Computed values

hydroxylated α-cristobalite SiO₂(101) (single silanols, 4.9 OH/nm²), C atom (in CH3O3S; bonded to 3 H and S) of the adsorbed product of the step OH* + MeSO3H → O3SMe* + H2O, coverage 0.61 per nm² / PBEsol ΔSCF on r²SCAN+rVV10 geometries (remark: its lab check passed, but had no case like this; the product may have lower forms) / C 1s XPS peak position on a binding-energy scale zeroed at the adsorbate-free surface's vacuum level and calibrated with one measured line: 291.72 eV
(111) surface of iridium with 25% of its fcc hollows occupied by oxygen in a 2×2 superstructure, C atom (in CH3; bonded to 3 H, and to O of the surface) of reacted SiMe3(NMe2) (split into C4H12NSi (on Ir and O) and CH3 (on O)), coverage 0.98 per nm² / PBEsol ΔSCF on r²SCAN+rVV10 geometries (remark: its lab check passed, but had no case like this; other products may be lower) / C 1s core-level binding energy relative to E_F (calibrated against one experimental peak): 286.04 eV